| compound | symmetry | functional | result |
|---|---|---|---|
| CuIrMg2 | P4/mmm | DFT (r2SCAN) | states at the Fermi level 0.30 per eV per atom |
| V2LuRb3O8 | P-3m1 | DFT (r2SCAN) | hole mass (in the ab plane) 8.1 m_e; hole mass (along c) 4.0 m_e |
| Y4Ge7 | C2221 | DFT (r2SCAN) | resistivity times mean free path along worst axis 39.9 ×10⁻¹⁶ Ω m² |
| Cd5Zr2Li | I4/mmm | DFT (r2SCAN) | formation energy -0.18 eV per atom |
| Rb4GeP4S12 | C2/c | r2SCAN+rVV10 | elastic constant (C11) 22.8 GPa; elastic constant (C12) 9.3 GPa; elastic constant (C13) 7.3 GPa; elastic constant (C22) 21.1 GPa; elastic constant (C23) 11.2 GPa; elastic constant (C33) 36.0 GPa |
| Sn3Sb8 | R-3m | r2SCAN+rVV10 | bulk modulus 42 GPa |
| YHf5 | P-62m | DFT (r2SCAN) | shear modulus 55.0 GPa; Young's modulus 138 GPa; Poisson ratio 0.25; density 11.5 g/cm³; hydrostatic bulk modulus 92.8 GPa; universal anisotropy index 0.00 |
| AuSc3C | I4/mcm | DFT (r2SCAN) | interband ε2 (3 eV) 13; interband ε2 (5 eV) 11 |